When the point defect As_Zn in wurtzite zinc monoxide (net spin moment: 1 μB for charge +2, 0 μB for charge +1) is calculated with HISS (remark: one charge is never the lowest (negative U); this method missed its lab check), the (1+/2+) defect level above the top of the valence band is 1.63 eV and the (1+/2+) defect level below the bottom of the conduction band is 1.83 eV. We ran rev-vdW-DF2 on the band of the bend of CH bonded to two C, Ir and Pt (mixed with the bend of CH bonded to two C and Pt; C-C stretch of CH bonded to two C and Pt; the 2nd highest in wavenumber of 4 such; one mode per cell) at the reacting site after the step Pt(MeCp)Me3 → C9H15Pt* + H* (Pt(MeCp)Me3 dissociates at a C-H bond of the ring's methyl) on p(2×2)-O on Ir(111) at a quarter monolayer in fcc hollows (slab model with a cell area of 1.0 nm²) (remark: such values missed their lab check in r2SCAN+rVV10; the product may have lower forms) and found that its vibrational frequency in the harmonic approximation is 988 1/cm. When the recoil ejection of O from the surface of initially bare cubic TaN(100), then modified (added O: 2.6 per nm²) (kick along the outward normal to the O atom, which has 1 O-Ta bond to the surface and is outermost, 0.77 nm² cell at 0 K) is calculated with RPBE on r2SCAN geometries (remark: not checked against measurements; may be of another electronic state than r2SCAN's), the energy to remove a neutral O atom to infinity without relaxation is 8.36 eV. When the gas-phase dissociative electron attachment e⁻ + Pt(OH)(dmap) → Pt(OH)⁻ + dmap (dmap: 1-dimethylamino-2-propoxo) is calculated with PBE0-D3(BJ)//ωB97X-D3(BJ) (remark: not checked against measurements), the thermochemical onset at 0 K is 2.21 eV. When potassium interstitial in amorphous Ta39Al14N47 (relaxed from the largest voids, site-averaged) is calculated with r2SCAN (remark: not checked against measurements; a learned potential made the glass), the solution energy referenced to bulk K is 2.18 eV. We ran harmonic transition-state theory on rev-vdW-DF2 on the reaction HCOOH* → HCO* + OH* on Ru(10-15) precovered with 5.9 C2H5 per nm² (1.35 nm² cell) (remark: this method missed its lab check on clean surfaces' barriers; the layer rearranges into a higher form than its reference, and a lower one may exist; the layer has a lower arrangement that the search missed; the barrier may be too high, as the path starts above the reactants' lowest state; the search may have missed a lower arrangement of the layer) and found that its log10 of the forward rate constant in s⁻¹ at 200 °C is 4.8, its log10 of the forward rate constant in s⁻¹ at 300 °C is 6.0 and its log10 of the forward rate constant in s⁻¹ at 400 °C is 6.9. We ran DD-PBE0 on HSE06 geometries on the Zn_In-Zr_In complex in bixbyite indium sesquioxide (Ia-3) (charge +1, spin 1/2, on the In site with 6 O at a mean 2.19 Å and the In site with 6 O at a mean 2.19 Å, about C1 symmetry, nucleus: Zr with 6 O at 2.06 to 2.19 Å, part of the defect, 6.17 Å from the atom with the most spin) and found that its e²qQ/h (⁹¹Zr) is 32.8 MHz and its net unpaired spin inside the atomic Voronoi polyhedron is 0.000 electrons. We ran PBEsol on perovskite SrZrO3 with 1 Sc for Zr and 1 Nb for Zr in 8 formula units (lowest arrangement found, stress-free, space group P-1) (remark: not checked against measurements; its force constants are noisier than usual) and found that its lowest non-acoustic phonon frequency at the gamma point (40-atom cell, LO-TO splitting omitted) is 69 1/cm and its Gamma-point frequency of the top optical branch (40-atom cell, nonanalytic term omitted) is 784 1/cm. We ran HSE06-D3(BJ)//r2SCAN+rVV10 with a ωB97M-V cluster correction on the reaction Si2H6(g) → SiH3* + SiH3* (dissociative adsorption; SiH3 goes to the Ge atom and SiH3 to the Sn atom) at neighbouring atoms of two dimers in one row (bare Ge and bare Sn) on otherwise H-covered Ge(001) with a (2×1) reconstruction (2.56 nm² simulation cell) (remark: r2SCAN+rVV10 missed its lab check on barriers; a lower path may exist) and found that its activation energy from the adsorbed state is 0.96 eV, its relative energy of the transition state (zero = separated reactants) is 0.37 eV, its activation energy of the reverse reaction is 2.59 eV and its overall energy barrier (largest rise from any state to a later one) is 0.96 eV. We ran r2SCAN on CoAl (Pm-3m) (in compression along [111], other stresses relaxed) and found that its transverse strain perpendicular to the loading direction and to [1-10] at 0.8% compressive strain is 0.1 %, its transverse strain perpendicular to the loading direction and to [1-10] at 2% compressive strain is 0.4 %, its transverse strain perpendicular to the loading direction and to [1-10] at 4% compressive strain is 0.7 %, its transverse strain perpendicular to the loading direction and to [1-10] at 6% compressive strain is 1.1 %, its transverse strain perpendicular to the loading direction and to [1-10] at 8% compressive strain is 1.4 % and its transverse strain perpendicular to the loading direction and to [1-10] at 10% compressive strain is 1.8 %. We ran rev-vdW-DF2//r2SCAN+rVV10 on the reaction O-H* + O-SiHMe2* → (O)2SiMe2* + H2 (later ligand exchange; following O-H* + SiH2Me2 → O-SiHMe2* + H2; the grafted Si is bonded to one O of the surface) on amorphous SiO2 with 4.1×10¹⁴ OH/cm² (1.45 nm² simulation cell) (remark: r2SCAN+rVV10 missed its lab check on barriers; one patch of a glass that a learned potential made) and found that its reaction barrier is 1.55 eV and its reverse barrier height with respect to the products in their adsorbed state is 2.17 eV. We ran PBEsol on a suspended (111)-oriented film, 1.8 nm in thickness, of Ni (nickel) (Fm-3m) (thickness of 9 atomic planes) (remark: this method missed its lab check on elements' work functions) and found that its work function Φ is 5.21 eV. When an O atom (bonded to 2 In and 2 Zn; 3.29 Å from the defect) at an O vacancy (charge 0; the missing O was bonded to 1 In and 3 Zn; nearest metals Zn at 1.9 Å, In at 2.2 Å, Zn at 2.3 Å, Zn at 2.3 Å and In at 3.3 Å) in amorphous In-Zn oxide (In:Zn = 2:1) is calculated with r2SCAN (remark: such values missed their lab check; a learned potential made the glass; includes a lasting rearrangement of the glass), the oxygen-17 quadrupolar coupling C_Q is 1.61 MHz and the EFG tensor asymmetry is 0.28. We ran PBEsol with a finer k-mesh on r2SCAN+rVV10 geometries on a shorted capacitor of wurtzite Al0.67Sc0.33N (0001) between Ru(0001) electrodes (8 cation planes thick, ordered alloy with zigzag chains of the rarer cation, hcp Ru strained to fit the film, abrupt single-domain model, polarized from bottom to top, with one N moved from the film's outermost layer into the electrode at the bottom interface, one per 83 Å², neutral cell) (remark: not checked against measurements) and found that its net energy of relocating that N atom into the electrode is 2.76 eV. We ran r2SCAN molecular dynamics on one impact of a neutral 50 eV Ar atom on hydroxylated monoclinic HfO2(-111), with 2.3 terminal OH, 2.3 bridging OH and 2.3 H2O per nm² (incident along the normal, aimed at a point 0.1 Å from the highest Hf atom, on a line that passes 1.78 Å from O 1.0 Å below the top and 0.10 Å from Hf 2.1 Å below the top, slab at 0 K, depths below the host's highest atom, negative above it) (remark: the pseudopotentials make the closest collision's repulsion too high; the total energy wasn't well conserved; one trajectory, not a mean) and found that its kinetic energy of the target slab 0.8 fs into the simulation is 0.00 eV, its kinetic energy of the target slab 5 fs into the simulation is 0.00 eV, its kinetic energy of the target slab 9.2 fs into the simulation is 0.00 eV, its kinetic energy of the target slab 13.4 fs into the simulation is 0.04 eV, its kinetic energy of the target slab 17.6 fs into the simulation is 0.42 eV and its kinetic energy of the target slab 23.1 fs into the simulation is 8.81 eV. When the reaction Cu(acac)2* → Cu(CH3C(O)CHC(CH2)O)(acac)* + H* on Al-terminated θ-CuAl2(001) precovered with 1.6 CH3CH(CH2)CH3 per nm² (1.83 nm² cell, acac: acetylacetonate) is calculated with harmonic transition-state theory on rev-vdW-DF2 (remark: this method missed its lab check on clean surfaces' barriers; the surface itself rearranges; counts from the reactant's rearranged layer; may be too fast, as any rise to the separated fragments isn't counted), the log10 of the probability of reaction per impinging gas molecule at 300 °C, provided the layer does not block it is 0.0. When an O atom (of a hydroxyl; neighbours Zn at 1.94 Å (which has 4 O), In at 2.07 Å (6 O); H at 1.001 Å; 1.0 Å from the defect) at interstitial H (charge +1; as a hydroxyl; nearest metals Zn at 2.4 Å, Zn at 2.5 Å, In at 2.6 Å, In at 2.9 Å and Zn at 2.9 Å) in a-InZnO (In:Zn = 1:3) is calculated with LAK on r2SCAN geometries (remark: such values missed their lab check; a learned potential made the glass; includes a lasting rearrangement of the glass), the oxygen-17 quadrupolar coupling C_Q is -5.21 MHz and the EFG tensor asymmetry is 0.69. We ran LDA on charge-compensated Y-doped tetragonal ZrO2 (P42/nmc) with Y on 12.5% of cation sites and vacancies on 3.12% of O sites (-2% biaxial strain relative to the polar phase's (001) plane, lowest-energy orientation for this phase, one Zr28Y4O62 SQS cell) (remark: the same calculation in r2SCAN+rVV10 missed its lab check) and found that its orientationally averaged static dielectric constant, clamped cell is 30.3, its zero-frequency relative permittivity along the film normal at constant strain, with the tetrad axis parallel to the normal is 25.8, its lowest principal static κ at fixed strain is 25.8, its intermediate principal static dielectric constant at constant strain is 31.8 and its highest principal component of the static clamped-strain permittivity is 33.4. We ran HISS on a Ga vacancy near the interface of SiO2 on polar Al0.25Ga0.75N (3.2 Å into the Al0.25Ga0.75N from interface 1, the metal face, (0001), of Al0.25Ga0.75N against SiO2, at a site bonded to 4 N, Fermi level at the VBM of Al0.25Ga0.75N, against α-Ga) (remark: one site in one model; a hybrid's energy for a metal is a doubtful reference; not checked against measurements) and found that its ΔHf (q = 0) is 7.74 eV, its ΔHf (q = -1) is 9.77 eV and its ΔHf (q = -2) is 12.21 eV. We ran r2SCAN+rVV10 on a surface O atom (bonded to 2 Zr, and to Al of the adsorbate; level with the adsorbate-free surface's top heavy atom) beside intact adsorbed AlCl3 on clean monoclinic ZrO2(-111) surface (surface concentration Γ = 0.75 nm⁻²) (remark: at best metastable, as a reacted form is lower) and found that its minimum O–Zr bond length is 2.09 Å, its largest bonded O–Zr distance is 2.18 Å and its distance from surface O to the bonded Al atom of the adsorbate is 1.74 Å. When the transition state of the gas-phase oxygen transfer Rh(C2H4)2(acac) + N2O → RhO(C2H4)2(acac) + N2 (triplet path; acac: acetylacetonate) is calculated with ωB97X-D3(BJ), the r(N–O) for the bond being broken is 1.52 Å, the Mayer bond order (MBO) of the N–O bond being broken is 0.71, the r(Rh–O) for the bond being formed is 2.14 Å and the Mayer bond order of the forming Rh-O bond is 0.68. When Zn2SnO4 (P4122):Sb_Zn 6.25%, 1.5×10²¹ cm⁻³ (neutral impurity under periodic boundary conditions, site surrounded by 4 O, site-symmetry group 2, cell held at the undoped r2SCAN lattice, without spin-orbit coupling) is calculated with r2SCAN (remark: the same calculation in HSE06 missed its lab check), the absorption-edge blueshift of the pristine host in the rigid-band approximation (RBA) at equivalent electron doping is 1.375 eV, the optical effective mass for the same electron doping modeled by a rigid Fermi-level shift in the undoped host is 0.471 mₑ and the unscreened plasmon energy of the undoped host at matched electron density in the rigid-band approximation (RBA) is 2.13 eV. We ran r2SCAN on a Zn atom (bonded to 4 O at 1.89 to 1.99 Å) in amorphous In-Ga-Zn oxide (In:Ga:Zn = 10:1:1) (defect-free, quenched sample 7) (remark: such values missed their lab check; a learned potential made the glass) and found that its ⁶⁷Zn C_Q is 30.3 MHz and its EFG tensor asymmetry is 0.60. We ran PBEsol on grain-boundary diffusion of O in the Σ9 (221)[1-10] symmetric tilt boundary of bcc W (remark: the same calculation in r2SCAN missed its lab check) and found that its energy difference between substitutional O and the most stable state of O there is 0.75 eV and its excess energy of O on an interstitial site over the most favorable O configuration there is 0.00 eV.